First-principles data

compound	space group	system	theory	result	measured
Y2PF3	Cmmm	at 2 GPa	r²SCAN	unit-cell parameter a 7.892 angstrom; lattice parameter b 8.554 angstrom; c lattice constant 4.118 angstrom; mass per unit volume 3.175 g cm⁻³; mean NN distance 2.248 angstrom; smallest first-neighbour distance of fluorine 2.148 angstrom	-
trichromium silicide	Pm-3n	-1.2% equibiaxial strain in (111)	GGA-PBE	unit-cell parameter a 4.493 angstrom; mass per unit volume 6.743 g cm⁻³; mean NN distance 2.310 angstrom; smallest first-neighbour distance of chromium 2.246 angstrom; longest Cr bond length in the first coordination shell 2.784 angstrom; strain perpendicular to the (111) plane 0.848 %	unstrained Cr3Si (A15, Pm-3n): density 6430 kg/m³; unstrained Cr3Si (cubic, Pm-3n): a = 4.56 Å
NiCoGeSi	Pmc21	-	GGA-PBEsol	unit-cell parameter a 3.217 angstrom; lattice parameter b 5.821 angstrom; c lattice constant 5.234 angstrom; mass per unit volume 7.399 g cm⁻³; mean NN distance 2.283 angstrom; smallest first-neighbour distance of nickel 2.271 angstrom	-
Rb3NaH4	Pmmm	uniaxial strain ∥ [010]: +0.5%	GGA-PBE	unit-cell parameter a 4.011 angstrom; lattice parameter b 5.867 angstrom; c lattice constant 8.226 angstrom; mass per unit volume 2.431 g cm⁻³; mean NN distance 2.786 angstrom; smallest first-neighbour distance of rubidium 2.804 angstrom	-